{"formula": "CoMo₂Ti₃", "sg": "No. 123", "xc": "PBEsol", "elastic stiffness constant C13 [GPa]": 131.4, "elastic stiffness constant C33 [GPa]": 293.2, "elastic stiffness constant C44 [GPa]": 34.99, "maximum site-projected spin moment [μB]": 0.333, "ν (Hill average)": 0.402, "longitudinal wave speed c_L in a polycrystal [km/s]": 5.590}
{"formula": "MnFeNi6", "sg": "P4/mmm", "xc": "r2SCAN", "elastic stiffness constant C13 [GPa]": 158.1, "elastic stiffness constant C33 [GPa]": 284.2, "elastic stiffness constant C44 [GPa]": 149.8, "maximum site-projected spin moment [μB]": 3.619, "ν (Hill average)": 0.274}
{"formula": "ZnAg₂SiTe₄", "sg": "No. 82", "xc": "PBEsol", "elastic stiffness constant C13 [GPa]": 43.47, "elastic stiffness constant C33 [GPa]": 62.40, "elastic stiffness constant C44 [GPa]": 24.47, "ν (Hill average)": 0.341}
{"formula": "Ni₄PdMn", "sg": "No. 99", "xc": "r2SCAN", "elastic stiffness constant C13 [GPa]": 168.6, "elastic stiffness constant C33 [GPa]": 223.7, "elastic stiffness constant C44 [GPa]": 115.1, "maximum site-projected spin moment [μB]": 3.887, "ν (Hill average)": 0.325, "longitudinal wave speed c_L in a polycrystal [km/s]": 5.540}